First-principles data

We ran AM05 on Al3PAs2 [No. 156] (on the lattice of Ga3PAs2) and found that its hole effective mass (harmonic mean over directions) is 0.268 mₑ.